crystal  symmetry  functional  electron effective mass [m_e]
triclinic PbAuO$_2$  P$\bar{1}$, No. 2  r2SCAN, over all directions  0.42
wolframite InTaO$_4$  P2/c, No. 13  HSE06 with spin-orbit coupling where it matters, over all directions  1.09
orthorhombic ZrNbO$_4$F  P222$_1$, No. 17  r2SCAN+rVV10, without spin-orbit coupling, over all directions  1.81
monoclinic Th(NO$_3$)$_2$(OH)$_2$·2H$_2$O  C2/c, No. 15  HSE06 with spin-orbit coupling where it matters, over all directions  4.30